According to r²SCAN+rVV10, PtSSe over HfS2 (Se, Pt and S planes from the bottom up) at the AbC AbC/AbC BcA midpoint stacking (stacking sequence read from the bottom up, capital letters denote anions, lattice-matched by strain) (remark: not checked against measurements) has an energy difference ΔE from the AbC AbC configuration of 20.02 meV per unit cell, a d_int (distance between the layers' facing atomic planes) of 3.230 Å and a potential step ΔV (upper minus lower vacuum) of -705.1 mV.

At the rev-vdW-DF2 level, PtSSe (Se-Pt-S from the top) on SnS2 in the AbC BcA stacking (stacking sequence read from the bottom up, capital letters denote anions, lattice-matched by strain) (remark: not checked against measurements; sensitive to the choice of valence shells) shows an energy difference ΔE from the AbC AbC configuration of 12.20 meV per unit cell and a d_int (distance between the layers' facing atomic planes) of 2.867 Å.